DFT results

1. NiCo2Fe2 (I4mm), (100) surface, 4.9 Å thin film: HSE06 (remark: doubtful: it includes the strain energy of another functional's geometry) surface energy σ 2.10 J/m²
2. PtHf2S6 (P-3m1), point defect I_S (site 3 of 3), substitution level 1/24: PET-OMat-S+D3(BJ) (machine-learned potential) substitutional energy 0.83 eV
3. TiWO4 (P21212), (100) surface, 4.6 Å thin film: HISS (remark: doubtful: this k-mesh is coarse for a metal) electron affinity (EA) 4.69 eV
4. TiAlBrCl5 (P1): PBEsol V/N 21.6 Å3/atom
5. 1T-titanium diselenide (P-3m1): HSE06+D3(BJ) electronic DOS in a window of about ±0.4 eV centered on the Fermi energy 0.152 states/eV per atom
6. Nb6Mg3O11 (P-3m1), point defect Y_Mg (6-fold site), substitution level 1/6: r²SCAN a-axis lattice constant 6.058 angstrom, lattice constant c 7.608 angstrom, average bond length at the dopant site (6 nearest neighbors) 2.219 angstrom, volumetric strain based on volume per atom 2.182 %
7. PbCs2Cl2At2 (I4/mmm), point defect V_Pb^{×}, cell size N_atoms = 35: r²SCAN average outward breathing displacement of the defect's nearest neighbours 0.127 angstrom, largest displacement of a host atom 0.236 angstrom
8. CoMoVTi (P4mm), (110) surface, 4.3 Å thin film: optB86b-vdW electronic DOS in a window of about ±0.2 eV centered on the Fermi energy 1.228 states/eV per atom
9. SnIrRuMg (F-43m): PBEsol electronic DOS in a window of about ±0.4 eV centered on the Fermi energy 0.485 states/eV per atom
10. Ga2PtBa (R-3m): r²SCAN+SOC electronic DOS in a window of about ±0.4 eV centered on the Fermi energy 0.652 states/eV per atom
11. In4HgP4S (R3m), point defect Cd_In (site 2 of 4), substitution level 1/16: PET-OMAD-S (machine-learned potential) substitutional energy 0.81 eV
12. PtCo (R3m), point defect Ni_Co (site 3 of 4), x_Ni = 25%: WC electronic DOS in a window of about ±0.4 eV centered on the Fermi energy 1.196 states/eV per atom, DOS spin polarization near EF -50.89 %, total spin moment per cell 7.185 Bohr magnetons, maximum local spin moment 1.897 Bohr magnetons
13. SnCo (Pm-3m): PBEsol V/N 14.9 Å3/atom
14. FeRuZrSc (F-43m), (110) surface, 8.9 Å thin film: PBEsol+DMFT largest persistent d-electron local moment in the paramagnet 1.743 Bohr magnetons, largest instantaneous d-electron local moment 2.279 Bohr magnetons, quasiparticle mass renormalization 2.390
15. Cs2Rb2AgAuP2 (C2): PET-OMat-S+D3(BJ) (machine-learned potential) E_form -0.38 eV/atom
16. Fe5Si (Cmmm): PBEsol a-axis lattice constant 2.788 angstrom, cell length b 11.79 angstrom, lattice constant c 3.883 angstrom, mass per unit volume 7.995 g/cm^3, mean nearest-neighbor separation 2.390 angstrom, shortest interatomic contact 2.390 angstrom
17. Cu3Ni7 (C2/m), (100) surface, 12.3 Å thin film: LDA electronic DOS in a window of about ±0.2 eV centered on the Fermi energy 1.519 states/eV per atom, DOS spin polarization near EF -67.19 %, maximum local spin moment 0.626 Bohr magnetons
18. Zn2MgF6 (P-31m), (10-10) surface, 17.7 Å thin film: HSE06 electron affinity (EA) 2.56 eV
19. Al2AgY (C2/m), point defect V_Y^{×} (16-fold site), cell size N_atoms = 36: rev-vdW-DF2 electronic DOS in a window of about ±0.4 eV centered on the Fermi energy 0.493 states/eV per atom
20. InCu2Pd8 (C2/m), (100) surface, 13.2 Å thin film: SOGGA electron work function 4.81 eV
21. Nb3Ti4 (I4/mmm), (110) surface, 6.9 Å thin film: PBEsol electronic DOS in a window of about ±0.2 eV centered on the Fermi energy 1.763 states/eV per atom
22. Fe4RuTi5 (P4/mmm): HSE06 (remark: doubtful: it includes the strain energy of another functional's geometry) E_form -0.20 eV/atom
23. Al4ZnCu3La2 (P-4m2), point defect V_Al^{×} (site 3 of 3), cell size N_atoms = 30: r²SCAN+rVV10+SOC electronic DOS in a window of about ±0.4 eV centered on the Fermi energy 0.584 states/eV per atom
24. Ni2AsPO8 (Imm2): TM (remark: doubtful: it includes the strain energy of another functional's geometry) energy of mixing ΔE_mix (reference states: NiAsO4 and NiPO4, both in space group I41md) 4.513 meV atom⁻¹